{"compound": "ZrTiO₄", "space_group": "Pmmm", "system": "-2.4% uniaxial strain along [010]", "method": "DFT (r2SCAN)", "lattice constant a [Å]": 3.155, "b-axis lattice constant [Å]": 6.528, "c-axis lattice parameter [Å]": 6.713, "mass per unit volume [g cm⁻³]": 4.878, "mean distance to the closest neighbouring atom [Å]": 1.998, "shortest bond length from O to its first coordination sphere [Å]": 1.918, "experiment": "unstrained ZrTiO4 (orthorhombic, Pbcn): density 5.15 g/cm³ (theoretical density from unit cell)"}
{"compound": "ReCr₈", "space_group": "I4/mmm", "method": "PET-OMat-S (machine-learned potential)", "volume per atom [Å³ per atom]": 12.0}
{"compound": "Ti₅TaSiC₃", "space_group": "P3m1", "method": "PBEsol+DMFT", "long-time d-shell moment in the paramagnet (maximum over sites) [μB]": 0.415, "largest unscreened (instantaneous) d-shell local moment [μB]": 1.689, "mass enhancement m*/m": 1.212}
{"compound": "NaVN₂", "space_group": "Fd-3m", "method": "HSE03", "volume per atom [Å³ per atom]": 16.8}
{"compound": "WCu", "space_group": "Pmma", "method": "DFT (PBEsol)", "mass per unit volume [g cm⁻³]": 15.12, "mean distance to the closest neighbouring atom [Å]": 2.615, "lattice constant a [Å]": 4.334, "b-axis lattice constant [Å]": 2.681, "c-axis lattice parameter [Å]": 4.675, "avg. NN distance at the Cu site (12 neighbors) [Å]": 2.674}
{"compound": "YBiO₄", "space_group": "I4₁/amd", "system": "-1.6% biaxial strain in the (001) plane", "method": "mBJ", "calculated lowest direct bandgap [eV]": 2.278}
{"compound": "Ba₂CaAs₂", "space_group": "Ibam", "method": "hybrid DFT (HSE06)", "calculated lowest direct bandgap [eV]": 1.195}
{"compound": "Hf₅In₃", "space_group": "Cmmm", "method": "DFT (PBEsol)", "E_form [eV/atom]": -0.18}